hydrogen interstitial (H_i) in amorphous In-Sn oxide with In:Sn = 5:1, sample #2, 155 atoms | HISS + transition-state theory with r2SCAN prefactors (remark: a learned potential made the glass; the activation energy is too high, to judge by measurements on In-Ga-Zn oxides) | activation energy of the defect's diffusivity (charge +1, 100 to 400 °C): 1.39 eV | log10 of the diffusivity's Arrhenius prefactor in cm²/s (charge +1, 100 to 400 °C): -2.0